Calculations on an N atom (in C4H13N2Si; bonded to 2 C and Si; accepting an H bond from O) of the adsorbed product of the step O-H* + SiH(NMe2)3 → O-SiH(NMe2)2* + HNMe2 on α-cristobalite SiO2(101) with 4.9 single silanols per nm² (coverage 0.61 per nm²) with r2SCAN+rVV10 (remark: the product may have lower forms) yield a bond length N-C of 1.47 Å, a bond length N-Si of 1.76 Å, a hydrogen-bond length from H to its acceptor (accepted from O) of 1.60 Å and a height above the adsorbate-free surface's top heavy atom of 1.7 Å.